With HSE06 on r2SCAN geometries, we obtain for an In atom (bonded to 5 O and 1 H; to 6 O without the defect; 2.31 Å from the defect) at an O vacancy holding two H (charge +2; as one H on metal and a hydroxyl; the missing O was bonded to 4 In; nearest metals In at 2.1 Å, In at 2.2 Å, In at 2.3 Å, In at 2.3 Å and In at 3.4 Å) in amorphous In-Ga-Zn oxide (In:Ga:Zn = 10:1:1) (remark: such values missed their lab check, which had only other elements; a learned potential made the glass) a ¹¹⁵In C_Q of 153 MHz.

Calculations on a C atom (bonded to 3 H and Ga; one of 3 alike) of intact adsorbed GaMe3 on bare MgO(100) surface (θ = 0.71 nm⁻²) with r2SCAN ΔSCF on r2SCAN+rVV10 geometries (remark: its lab check passed, but had no case like this) yield an EB(C 1s) (adsorbate-free surface E_vac = 0, calibrated to one experimental line) of 288.08 eV.

Calculations on the fluorine-on-oxygen substitutional defect in amorphous indium-gallium-zinc oxide (In:Ga:Zn molar ratio of 1:1:4) with DD-PBE0 (remark: a learned potential made the glass; not checked against measurements; some of its traps are shallow in r2SCAN, and may ionise in a larger cell) yield a σ of ε(+1/-1) over sites of 0.26 eV.

With rev-vdW-DF2, we obtain for the reaction CH2NH* → CH2* + NH* on Mo/Si-terminated tetragonal MoSi2(110) a d(C–N) at the transition state for the bond being cleaved of 2.21 Å, a magnitude of the imaginary frequency at the transition state in the rigid-slab approximation of 352 cm⁻¹, a net Bader charge of the adsorbate at the transition state of -1.44 e and a ΔE_ZPE‡ for the forward reaction of -0.11 eV.

With a collision-limit estimate on PBE0-D3(BJ) with Lindemann falloff, we obtain for the gas-phase reaction cyclo[C(CHCH2)CHCHCHCHCH] → cyclo[C(CHCH)CHCHCHCHCH] + H (remark: not checked against measurements) a log k upper limit (base 10, k in s⁻¹) at 300 °C and 100 Pa N2 of -24.1.

Calculations on the band of the symmetric Si-O stretch of OH bonded to Si (mixed with the bend of OH bonded to Si; motion of the slab's own bonds; one mode per cell) on amorphous SiO2 with 2.1 OSiMe3/nm² and 2.1 OH/nm² (simulation cell of 1.5 nm²) with PBEsol (remark: not checked against measurements; one small patch, and a learned potential made the glass; rough, from few k-points) yield an absolute IR intensity A per cell (E ∥ surface, both directions summed) of 44 km/mol.

Calculations on F_i at the (011) twin boundary in NiSi (MnP structure) (1.51 solute atoms/nm²) with r2SCAN yield a shortest F-Si contact of 1.63 Å, a shortest F-Ni contact of 2.04 Å, a Q_Bader of solute F of -0.92 e and an extra boundary-normal displacement of the grains compared with the clean boundary (positive = expansion) of 0.26 Å.

With rev-vdW-DF2, we obtain for substitutional W on one S site with an adjacent S vacancy on the opposite side of free-standing monolayer 2H-WS2 a charge state with the lowest formation energy at midgap EF of 0.00 e.